DFT results

orthorhombic Zr3NiIr2Zn2Al (Amm2) by r2SCAN => lightness (L*) 80, redness (a*) -2, b* (CIELAB color) 2, C* 3
TiMo2Ga2 (P4/mbm) by r2SCAN => lightness (L*) 76, redness (a*) 2, b* (CIELAB color) -2, C* 3
Rb3Au7 (Cmmm) by r2SCAN => lightness (L*) 67, redness (a*) 0.00, b* (CIELAB color) -10, C* 10
rhombohedral Y3Rh4 (R-3) by r2SCAN => lightness (L*) 76, redness (a*) 1, b* (CIELAB color) 6, C* 6
BaIrSn2Ge (I4mm) by r2SCAN => lightness (L*) 76, redness (a*) 1, b* (CIELAB color) 2, C* 2
tetragonal Nb5Rh4Pd (P4/mmm) by r2SCAN => lightness (L*) 84, redness (a*) -2, b* (CIELAB color) 3, C* 4
hexagonal CuTi4N3 (P6_3/mmc) by r2SCAN => lightness (L*) 82, redness (a*) 2, b* (CIELAB color) 8, C* 8
orthorhombic Sr3Pt2Ga3 (Cmcm) by r2SCAN => lightness (L*) 76, redness (a*) 0.00, b* (CIELAB color) 4, C* 4
orthorhombic Sr2Pt2In (Immm) by r2SCAN => lightness (L*) 76, redness (a*) -1, b* (CIELAB color) 12, C* 12
rhombohedral InGa2Ge (R-3m) by r2SCAN => lightness (L*) 93, redness (a*) -1, b* (CIELAB color) -3, C* 3
monoclinic YSc2Au6 (C2/m) by r2SCAN => lightness (L*) 76, redness (a*) 0.00, b* (CIELAB color) 2, C* 2
hexagonal CaLaRh4In2 (P-6m2) by r2SCAN => lightness (L*) 80, redness (a*) 0.00, b* (CIELAB color) 3, C* 3
tetragonal CaCu2BS4 (I-42m) by r2SCAN => lightness (L*) 45, redness (a*) 3, b* (CIELAB color) -8, C* 8
trigonal Nb10Si6B (P-31m) by r2SCAN => lightness (L*) 78, redness (a*) 3, b* (CIELAB color) 4, C* 5
monoclinic SrZn2In3 (C2/m) by r2SCAN => lightness (L*) 86, redness (a*) 0.00, b* (CIELAB color) 1, C* 1
Zr6AlP2 (P-62m) by r2SCAN => lightness (L*) 80, redness (a*) 3, b* (CIELAB color) 13, C* 13
Y2Pt8P (Amm2) by r2SCAN => lightness (L*) 82, redness (a*) 1, b* (CIELAB color) 4, C* 4
Ta2IrSi2 (C2/m) by r2SCAN => lightness (L*) 77, redness (a*) 0.00, b* (CIELAB color) 2, C* 2
monoclinic MgGa6Al5 (C2/m) by r2SCAN => lightness (L*) 97, redness (a*) 0.00, b* (CIELAB color) 0.00, C* 0.00
Sc5InAl4 (P4/mmm) by r2SCAN => lightness (L*) 81, redness (a*) -1, b* (CIELAB color) 4, C* 4
monoclinic Sc6AsS5 (C2/m) by r2SCAN => lightness (L*) 62, redness (a*) 26, b* (CIELAB color) 38, C* 46
CuRhIrS4 (Imma) by r2SCAN => lightness (L*) 69, redness (a*) -4, b* (CIELAB color) -3, C* 5
Fe5Si3 (P63/mcm) by r2SCAN => lightness (L*) 76, redness (a*) 0.00, b* (CIELAB color) 4, C* 4
orthorhombic Y2NiC4 (Ibam) by r2SCAN => lightness (L*) 70, redness (a*) 0.00, b* (CIELAB color) 1, C* 1